transition-state theory on rev-vdW-DF2//r2SCAN+rVV10 (no better than guessing on published processes) gives the initial uptake of trimethylaluminium after the inhibitor (dimethylamino)trimethylsilane (100 Pa; a layer with a one-molecule gap in each cell wherever it stays) on bare Cu(111) vs. a-SiO2 (4.1 OH/nm²) (precursor at 10 Pa) (remark: this method missed its lab check on sticking probabilities; first steps on ideal surfaces, not a film's selectivity; one patch of a glass that a learned potential made; the limits are for a further step that takes 1 s or no time; the slab has a lower form; this approach missed its lab check on selectivity; uptake on Cu(111) may be too high; uptake on SiO2 is rough) a lower estimate of log10 of the relative uptake rate, Cu(111) vs. SiO2, at T = 150 °C of -2.4, a lower estimate of log10 of the relative uptake rate, Cu(111) vs. SiO2, at T = 250 °C of -1.7, a maximum log10 ratio of uptake rates, Cu(111) over SiO2, at 150 °C (upper bound) of 5.2 and a maximum log10 ratio of uptake rates, Cu(111) over SiO2, at 250 °C (upper bound) of 5.2.